First-principles data

* Cu$_{3}$Sb$_{0.125}$As$_{0.875}$S$_{4}$ [I$\bar{4}$2m], disordered solid solution: DFT-r2SCAN atomic volume 18.3 Å3/atom
* Ag6Mo10O33 [P-1], Cl on O's site, site 2i at 0.04 0.62 0.63, in equilibrium with the phases into which the crystal would decompose: r²SCAN with HSE06 band edges defect formation energy ΔH$_{D}$,q (q = +1, E$_{F}$ = E$_{V}$) -0.21 eV, defect formation energy ΔH$_{D}$,q (q = 0, E$_{F}$ = E$_{V}$) 1.42 eV, defect formation energy ΔH$_{D}$,q (q = -1, E$_{F}$ = E$_{V}$) 4.13 eV
* wurtzite aluminium nitride [P6$_{3}$mc], Ca$_{Al}$-Li$_{Al}$ pair: DFT-r2SCAN (0/−2) CTL above the VBM 0.95 eV, (−2/−3) CTL above the VBM 2.16 eV
* IrPS [P2$_{1}$3], H$_{i}$, at the defect's most favorable μ limit: r²SCAN with HSE06 band edges defect formation energy ΔH$_{D}$,q (q = +1, E$_{F}$ = E$_{V}$) 0.61 eV, defect formation energy ΔH$_{D}$,q (q = 0, E$_{F}$ = E$_{V}$) 3.08 eV, defect formation energy ΔH$_{D}$,q (q = -1, E$_{F}$ = E$_{V}$) 4.31 eV
* InRhSm(11$\bar{2}$1) surface [P$\bar{6}$2m], 2 Rh termination above 2 Sm: DFT-r2SCAN workfunction 3.54 eV
* CuTa4S8 [P-1]: r²SCAN+rVV10 monolayer strain on release from the crystal 0.0 %, bulk layer spacing d 12.50 Å, shortest interlayer contact 3.49 Å
* Al$_{2}$Se$_{2}$Te [I4$_{1}$md], Te$_{Se}$: r²SCAN+rVV10 with HSE06 band edges (remark: further charges may be stable) emission FWHM at 300 K for hole capture in charge state -2 0.55 eV
* Er$_{2}$Mg$_{2}$Ru(001) surface [I4/mmm], Mg termination above Mg: DFT-r2SCAN workfunction 3.40 eV
* CdSSe$_{4}$Zn$_{4}$ [Imm2], V$_{S}$: r²SCAN with HSE06 band edges (remark: further charges may be stable) zero-phonon line (ZPL) for hole capture at q = +1 1.24 eV, reorganization energy for hole capture by the q = +1 defect 1.23 eV, mean phonon energy E$_{ph}$ for capture of a hole by the +1 charge state 9 meV, lower limit on the Huang–Rhys factor for hole capture by a center of charge +1 139.7, classical NMP hole-capture barrier (initial charge state +1) 0.00 eV
* AsRhSb [P2$_{1}$/c], H$_{i}$, at the defect's most favorable μ limit: r²SCAN with HSE06 band edges defect formation energy ΔH$_{D}$,q (q = +1, E$_{F}$ = E$_{V}$) 1.16 eV, defect formation energy ΔH$_{D}$,q (q = 0, E$_{F}$ = E$_{V}$) 1.74 eV, defect formation energy ΔH$_{D}$,q (q = -1, E$_{F}$ = E$_{V}$) 3.08 eV
* GaO$_{6}$PtTa(100) surface [P4$_{2}$nm], 3 O termination above PtGaTa, from the bulk band edges: DFT-r2SCAN IP 7.70 eV
* Ba2CaC6O6N6 [R-3], (01-15) surface, ending in O over O and N: DFT-r2SCAN outward relaxation of surface O atoms relative to the slab center -0.38 Å